First-principles data

r2SCAN gives WC-type MoP an ε_d of occupied Mo states of -3.38 eV. r2SCAN predicts that tetragonal CrAcAsF [P4/nmm, #129] has a V/N of 19.9 A^3/atom.